DFT results

| crystal | space group | case | theory | result |
|---|---|---|---|---|
| PbSnBr4 | P4/nmm | - | rVV10 | CBM effective mass 0.31 m_0 |
| Ta3Nb4TiC4 | P3m1 | - | DFT (PBEsol) | enthalpy of formation -0.60 eV atom⁻¹ |
| HfNbTi2O8 | Pmmm | at 4 GPa | TPSS | density of states within about 0.4 eV of the Fermi energy 0.382 states/eV per atom |
| BaCo2HfO6 | R-3c | - | DFT (r2SCAN) | net magnetic moment μ 0.00 Bohr magnetons per atom |